Simulation summary

zinc-blende GaAs (space group F-43m), interstitial Ti, charge +1, spin 3/2, about Td symmetry by r2SCAN on HSE06 geometries => total spin-up minus spin-down population of the As atoms 0.62 electrons, total spin-up minus spin-down population of the Ga atoms 0.38 electrons, total spin-up minus spin-down population of the Ti atoms 2.00 electrons